{"compound": "HfO₂-on-SiO₂ dielectric stack on the (001) surface of silicon", "system": "O atom (bonded to 3 Hf at 2.01 to 2.11 Å; 2.5 Å from the defect's centre; 4.5 Å into the amorphous HfO2 from the SiO2/HfO2 interface nearest the channel's upper face) at an O vacancy (charge 0; 3.5 Å into the amorphous HfO2 from the SiO2/HfO2 interface nearest the channel's upper face) in a stack", "method": "HSE06 ΔSCF", "remark": "atoms' shifts narrowly missed their lab check; one small model of the interface; includes this model's interface dipole", "O 1s XPS chemical shift from the mean line inside the amorphous SiO₂ on the top face of the channel in the defect-free stack [eV]": -1.48}
{"compound": "CH₃C(CH₂)(CH₃)N* → CH₃C(CH₂)CH₃* + N* on Si-terminated Mo₃Si(110) with 14.8 N nm⁻² preadsorbed", "system": "surface cell area 1.35 nm²", "method": "RPBE//rev-vdW-DF2", "remark": "not checked against measurements; the surface itself rearranges; the layer rearranges into a lower form than its reference; the layer has a lower arrangement that the search missed; may include a further rebuilding of the surface", "reaction energy relative to isolated adsorbed species, without coadsorbate interactions [eV]": 1.26}
{"compound": "SiH(CH₃)₃* on F-precovered Ru(0001), 11.8 F nm⁻²", "system": "surface cell area 1.02 nm²", "method": "optB88-vdW//rev-vdW-DF2", "remark": "the same calculation in rev-vdW-DF2 missed its lab check on clean surfaces", "adsorption energy, with more negative values meaning stronger binding [eV]": -1.03}
{"compound": "a-In-Zn-O (cation ratio In:Zn = 2:1)", "system": "In atom (bonded to 6 O; 3.94 Å from the defect) at interstitial H (charge +1; as a hydroxyl; nearest metals Zn at 2.4 Å, Zn at 2.5 Å, In at 2.6 Å, Zn at 2.6 Å and Zn at 3.0 Å)", "method": "r2SCAN", "remark": "not checked against measurements; a learned potential made the glass; without the cell's charged background, about 0.2 eV higher per unit of positive charge; with the core hole its sign may differ", "initial-state chemical shift of the In 1s binding energy from its mean in the defect-free film [eV]": 0.10, "initial-state indium 1s core-electron binding energy minus that of the same atom without the defect [eV]": -0.04}
{"compound": "VSi2", "space_group": "P6222", "system": "free-standing 1.17 nm diameter [2-1-10] nanowire, 39 atoms per repeat, as V13Si26, 300 K, current along the wire", "method": "PBEsol on rescaled r2SCAN geometries", "remark": "not checked against measurements; partly reconstructed from the ideal cut", "ballistic conductance at E − E_F = -0.2 eV [G₀]": 4.29, "ballistic conductance at E − E_F = -0.1 eV [G₀]": 4.16, "ballistic conductance at E − E_F = +0.1 eV [G₀]": 3.02, "ballistic conductance at E − E_F = +0.2 eV [G₀]": 3.38}
{"compound": "tetragonal NbAl₃ (niobium trialuminide)", "space_group": "I4/mmm", "system": "vacancy-mediated K diffusion, at an Al lattice site with a paired Al vacancy, rich limits bounded by the pure elements or by spontaneously forming vacancies, no competing compounds included", "method": "RPBE on r2SCAN geometries", "remark": "the same calculation in r2SCAN missed its lab check; an upper bound; diffusion in real samples may be far faster", "E_a for diffusion, equilibrium c_v, Nb-rich [eV]": 2.98, "E_a for diffusion, equilibrium c_v, Al-rich [eV]": 3.54}
{"compound": "CH₃OH* → CH₂OH* + H* on acac-precovered Mo(321) (1.8 acac/nm²)", "system": "1.67 nm² cell, acac: acetylacetonate", "method": "harmonic transition-state theory on rev-vdW-DF2", "remark": "this method missed its lab check on clean surfaces' barriers; the layer has a lower arrangement that the search missed; any barrier to entering the layer is left out", "log10 of the reactive sticking probability at 300 °C, assuming no blocking by the layer": -0.3}
{"compound": "wurtzite AlN", "space_group": "P63mc", "system": "Sr on Al's site, charge +1, spin 1, about Cs symmetry, nucleus: N with 4 Al at 1.86 to 1.91 Å, 2.77 Å from the atom with the most spin, mean of 2 alike", "method": "r2SCAN on HSE06 geometries", "remark": "in a test radical the isotropic part was over 25% off the all-electron value", "¹⁴N Fermi contact hyperfine constant [MHz]": 2.71, "dipolar hyperfine coupling T of ¹⁴N (A∥ = A_iso + 2T) [MHz]": 1.81}
{"compound": "h-boron nitride", "space_group": "P6₃/mmc", "system": "(C_N–Si_B) defect complex, at the measured lattice, charge +1, spin 1/2, about Cs symmetry, nucleus: N with 3 B at 1.43 to 1.46 Å, 3.21 Å from the atom with the most spin, mean of 2 alike", "method": "DD-PBE0 on HSE06 geometries", "¹⁴N Fermi contact hyperfine constant [MHz]": 1.72, "dipolar hyperfine coupling T of ¹⁴N (A∥ = A_iso + 2T) [MHz]": 0.94, "¹⁴N nuclear quadrupole coupling constant [MHz]": -0.20, "atomic spin population (Voronoi partitioning) [electrons]": 0.015}
{"compound": "a-In-Zn-O (cation ratio In:Zn = 1:2)", "system": "O atom (bonded to 2 In and 2 Zn; to 1 In and 2 Zn without the defect; 2.60 Å from the defect) at an O vacancy holding two H (charge 0; as two H on metals; the missing O was bonded to 2 In and 2 Zn; nearest metals In at 2.1 Å, Zn at 2.2 Å, Zn at 2.4 Å, In at 2.8 Å and Zn at 3.0 Å)", "method": "HSE06 on r2SCAN geometries", "remark": "such values missed their lab check; a learned potential made the glass; includes a lasting rearrangement of the glass", "¹⁷O C_Q [MHz]": 2.75}
{"compound": "Si–N bond cleavage in SiF₃-NHSiH₃ (silicon nitride cluster model) via acid hydrolysis with aqueous H₃O⁺", "system": "associative pathway, 6 additional explicit waters, etchant concentration 1 mol/L", "method": "LC-ωPBE-D3(BJ)/SMD//B3LYP-D4", "remark": "this method missed its lab check; the change with temperature is unreliable; ωB97M-V's Si-N barriers are far below those from measured etch rates", "log10 of the Eyring rate constant per bond (s⁻¹) at 80 °C and 1 M etchant": 5.5, "log10 of the Eyring rate constant per bond (s⁻¹) at 160 °C and 1 M etchant": 5.1}
{"compound": "α-cristobalite SiO₂(101) surface with 4.9 single silanol groups per nm²", "system": "band of the Si-O stretch of O bonded to Hf and Si (mixed with the Hf-O stretch of O bonded to Hf and Si; one mode per cell) at the reacting site after the step O-HfBr3* + H2S → O-HfBr2(SH)* + HBr (earlier: HfBr4 binds at O-H and loses Br as HBr), cell area 1.6 nm²", "method": "rev-vdW-DF2", "remark": "the product may have lower forms", "mean bond distance of the stretching bonds [angstrom]": 1.630}
{"compound": "Cp adsorbed on Al/Cu-terminated η2-CuAl(001) (axes b < c < a)", "method": "RPBE//rev-vdW-DF2", "remark": "the same calculation in rev-vdW-DF2 missed its lab check", "formation energy (reference species: CH₄(g), H₂(g)) [eV]": 6.16}
{"compound": "beta-silicon nitride", "system": "(v_Si–Hᵢ) defect complex, overall spin moment 1 μB when the defect charge is -2, 0 μB when it is -3", "method": "HISS", "remark": "one charge is never the lowest (negative U); such barriers missed their lab check, and real ones can be far lower", "electron capture barrier E_b (classical, CCD, initial charge state q = -2) [eV]": 1.88, "nonradiative electron capture barrier in the Marcus approximation, charge state -2 before capture [eV]": 2.02, "E_b (Marcus), hole capture, q = -3 [eV]": 0.88}
{"compound": "hydroxylated wurtzite ZnO(0001), with 5.6 bridging OH per nm²", "system": "ordered monolayer of the aminosilane C12H29NSi (O-H* + R-SiMe2(NMe2) → O-SiMe2R* + HNMe2, R = octyl), areal density 2.77 nm⁻², 1-molecule supercell", "method": "BEEF-vdW on rev-vdW-DF2 geometries", "remark": "this kind of calculation missed its lab check; the polar slab has an unscreened field; such changes were mostly too negative", "work function change upon coating (vacuum level shift, no band bending) [eV]": 0.79}
{"compound": "a single Co adatom on Co(0001) with Sb in a quarter of its top layer", "method": "RPBE", "remark": "the added element's arrangement is assumed", "minimum adatom–Co distance at the TS of the lowest-barrier hop [angstrom]": 2.17, "Δz from the clean surface's topmost atom, at the saddle point of the hop with the lowest activation energy [angstrom]": 0.97, "Bader charge at the transition state of the lowest-barrier hop [e]": 0.13, "magnitude of the Hirshfeld atomic spin population N↑ − N↓ of the adatom at the easiest hop's saddle point [μ_B]": 1.86}
{"compound": "bare Al(100) following nitrogen adsorption, 9.4 × 10¹⁴ cm⁻² N added", "system": "1.27 nm² surface cell", "method": "rev-vdW-DF2//r2SCAN+rVV10", "remark": "a rebuilt layer, which a real surface needn't reach; r2SCAN+rVV10 missed its lab check on level shifts", "WF [eV]": 3.90, "Δφ vs. the unmodified surface [eV]": -0.54}
{"compound": "bare GaAs(110)", "system": "O atom (bonded to O, and to As of the surface) of intact adsorbed O2, coverage 0.74 per nm²", "method": "r2SCAN ΔSCF on r2SCAN+rVV10 geometries", "remark": "not checked against measurements; a bond of the surface opens; less sure, as electrons probably drifted into a level that the hole pulls down", "O 1s chemical shift referenced to the oxygen atom bonded to 2 H in the free H₂O molecule [eV]": -3.21, "screening term in ΔE_B(O 1s) relative to O bound to 2 H in H₂O(g) [eV]": -5.23}
{"compound": "unpassivated germanium (100) in the p(2×2) tilted-dimer structure", "system": "N atom (bonded to 2 H and N) of intact adsorbed N2H4, coverage 0.78 × 10¹⁴ cm⁻²", "method": "HSE06 ΔSCF on r2SCAN+rVV10 geometries", "remark": "not checked against measurements; less sure, as electrons probably drifted into a level that the hole pulls down", "N 1s BE shift (reference: N attached to N and 2 H in N₂H₄ vapor) [eV]": -0.58}
{"compound": "Na/Y co-doped rocksalt ZnO with 8.33% Na and 8.33% Y on the cation sites", "system": "no applied stress, one SQS realization with cell contents Zn₄₀Na₄Y₄O₄₈", "method": "r2SCAN+rVV10", "mean atomic charge of Zn from Bader analysis [e]": 1.32, "mean atomic charge of Y from Bader analysis [e]": 2.16, "mean atomic charge of Na from Bader analysis [e]": 0.85, "mean atomic charge of O from Bader analysis [e]": -1.35}
{"compound": "gas-phase dissociative electron attachment e⁻ + Co(tBu-dad)2 → Co(tBu-dad) + tBu-dad⁻", "system": "tBu-dad: 1,4-di-tert-butyl-1,4-diazabutadiene", "method": "r2SCAN-D4//ωB97X-D3(BJ)", "remark": "not checked against measurements; a ground state's spin is unsure", "thermochemical threshold at 0 K [eV]": 3.17}
{"compound": "bixbyite indium sesquioxide", "space_group": "Ia-3", "system": "Zn_In defect, indium site with C2 site symmetry, charge-neutral, 1 unpaired electron", "method": "PBEsol", "remark": "its small supercell probably lowers the symmetry", "shortest Zn–O distance around Zn (×2) [angstrom]": 2.03, "interatomic distance r(Zn–O) to the 3rd closest O atom [angstrom]": 2.15, "Zn–O distance (4th nearest O atom) [angstrom]": 2.17, "distance from Zn to each of its 5th through 6th closest O neighbors [angstrom]": 2.21}
{"compound": "amorphous InGaZnO4 with 6.9 OH per nm²", "system": "band of the bend of OH bonded to Ga and In (the higher in wavenumber of 2 such; one mode per cell) at the reacting site before the step O-SiH3* + H2O → O-SiH2(OH)* + H2 (earlier: SiH3(NiPr2) binds at O-H and loses NiPr2 as HNiPr2), 1.2 nm² cell", "method": "PBEsol", "remark": "such values missed their lab check in r2SCAN+rVV10; one small patch, and a learned potential made the glass", "harmonic frequency [cm-1]": 1064}
{"compound": "CoCl₂ adsorbed on a silicon-terminated CoSi₂(111) slab precovered with 6.3 iodine atoms per nm²", "system": "surface cell area 1.12 nm²", "method": "rev-vdW-DF2", "remark": "this method missed its lab check on clean surfaces; the layer rearranges into a lower form than its reference", "adsorption energy, with more negative values meaning stronger binding [eV]": -2.74, "ΔE_ads relative to the clean surface (positive = weaker adsorption) [eV]": 0.82}
{"compound": "fragmentation of surface-bound Mo(NH₂)Cl₅ into surface-bound MoCl₅ and NH₂ on the (001) face of beta-Mo₂N terminated by molybdenum and nitrogen", "method": "harmonic transition-state theory on RPBE//rev-vdW-DF2", "remark": "the path may rise further; only an estimate, as no saddle converged; further bonds break past the saddle", "log10(k_1/s⁻¹), forward step, T = 200 °C": 6.1, "log10(k_1/s⁻¹), forward step, T = 300 °C": 7.3, "log10(k_1/s⁻¹), forward step, T = 400 °C": 8.1, "log10 of the backward rate constant in site⁻¹ s⁻¹ at 300 °C and unit coverages": -9.1}
{"compound": "tetragonal ordered AlSb₀.₅As₀.₅", "space_group": "P-4m2", "system": "H_As defect, ordered alloy, at the chemical-potential limit that minimizes the defect formation energy, μ_H = -0.71 eV and μ_As = -1.22 eV referenced to the elements", "method": "r2SCAN+rVV10 with HSE06 band edges", "remark": "a lower state may be missing; not checked against measurements", "formation energy in the +2 charge state with the Fermi level at the valence band maximum [eV]": 2.14, "formation energy in the +1 charge state with the Fermi level at the valence band maximum [eV]": 2.75}
{"compound": "a-In-Ga-O (cation ratio In:Ga = 1:1)", "system": "Ga atom (bonded to 5 O at 1.91 to 2.03 Å), undefected host, quenched structure no. 8", "method": "r2SCAN with semicore states", "remark": "such values missed their lab check; a learned potential made the glass", "⁷¹Ga QCC (C_Q) [MHz]": 26.4}
{"compound": "HfO₂/SiO₂ on strained Si₀.₇₅Ge₀.₂₅(001) lattice-matched in plane to Si", "system": "O atom (bonded to 2 Si at 1.65 to 1.66 Å with an angle of 144°; 3.3 Å from the defect's centre; 2.8 Å into the amorphous SiO2 from the SiO2/HfO2 interface nearest the channel's lower face) at a Si dangling bond (backed by two Ge and one Si) with added S (charge -1; 0.2 Å into the Si0.75Ge0.25 from the Si0.75Ge0.25/SiO2 interface at the channel's lower face) in a stack", "method": "HSE06", "remark": "one small model of the interface; the alloy is an ordered stand-in", "ground-state intrinsic atomic orbital (IAO) charge on the oxygen atom [e]": -0.90}
{"compound": "aqueous-phase hydrolysis of the Si-O linkage by water in the Si(OH)₃-OSi(OH)₂F cluster representing SiO₂", "system": "associative mechanism, in pure water, 3 extra water molecules treated explicitly", "method": "ωB97M-V/SMD//B3LYP-D4", "remark": "this method missed its lab check", "Gibbs free energy of association of the separated reactants into the reactant complex at 25 °C [kJ mol⁻¹]": -0.3, "free energy of the Si–O bond-forming transition state TS1 relative to the isolated reactants at 25 °C [kJ mol⁻¹]": 49.8, "relative free energy ΔG of the adduct IM1 at 25 °C (separated reactants taken as zero) [kJ mol⁻¹]": 49.3, "Gibbs free energy of the second intermediate (adduct) relative to the separated reactants at 25 °C [kJ mol⁻¹]": 75.7, "free energy of the product complex with respect to the isolated reactants at 25 °C [kJ mol⁻¹]": 15.9}
{"compound": "GaH(CH₃)₂ + H₂ → GaH₂(CH₃) + CH₄ (gas-phase protonolysis)", "method": "PW6B95-D3(BJ)//ωB97X-D3(BJ)", "ΔH_r(T = 298 K) [kJ mol⁻¹]": -26.3}
{"compound": "aqueous-phase reaction of HF and H₃O⁺ with the Si cluster model SiH₂F-SiH₃ that breaks the Si–Si bond", "system": "with 3 extra water molecules treated explicitly, 1 mol L⁻¹ preassembled etchant, via an associative pathway", "method": "DLPNO-CCSD(T)/CBS//B3LYP-D4 plus ωB97M-V/SMD solvation", "remark": "this method missed its lab check", "largest free energy barrier at 25 °C measured from the reactants or any preceding minimum [kJ mol⁻¹]": 125.4, "log10 of the pseudo-first-order Eyring rate constant per bond in s⁻¹ at 25 °C and 1 mol/L preassociated etchant": -9.2}
{"compound": "1,3-cyclohexadiene on the Ir(100) surface", "system": "chd: 1,3-cyclohexadiene", "method": "r2SCAN+rVV10//rev-vdW-DF2", "remark": "the same calculation in rev-vdW-DF2 missed its lab check", "adsorption energy, with more negative values meaning stronger binding [eV]": -3.40, "formation energy (reference species: CH₄(g), H₂(g)) [eV]": 4.00}